AuAg (space group Pmma); GGA-PBEsol; E$_f$ -0.05 eV atom⁻¹ [experiment: Ag0.5Au0.5 (alloy, Fm-3m): formation enthalpy = -0.95 kcal/mol, or -0.0412 eV/atom (solid solution)]
orthorhombic ZrV$_2$N$_4$ (space group Cmcm); GGA-PBEsol; E$_f$ -1.25 eV atom⁻¹
Cd3Hg2S4Se (space group I-4m2); HSE; E$_f$ -0.58 eV atom⁻¹
rhombohedral V$_2$RhC (space group R3m); GGA-PBEsol; E$_f$ -0.52 eV atom⁻¹
tetragonal Au$_3$Cu (space group I4/mmm); GGA-PBEsol; E$_f$ -0.02 eV atom⁻¹ [experiment: Au3Cu (phase not stated): formation enthalpy = -16.1 kJ/mol (298 K)]
orthorhombic Zr$_2$CrN$_3$ (space group Immm); r²SCAN; E$_f$ -1.50 eV atom⁻¹
monoclinic Hg$_3$Zn$_2$S$_5$ (space group Cm); GGA-PBEsol; E$_f$ -0.42 eV atom⁻¹
monoclinic TaMoS$_2$Se$_2$ (space group P2/m); LDA (remark: doubtful: it includes the strain energy of another functional's geometry); E$_f$ -0.95 eV atom⁻¹